compound	case	functional	remark	reaction energy (from the separated reactants to the product) [eV]
bare β-Ga2O3(010)	reaction TiCl4 → TiCl3* + Cl* (dissociative adsorption), 1.37 nm² slab cell	rev-vdW-DF2//r2SCAN+rVV10	not checked against measurements; other bonds change too	-3.38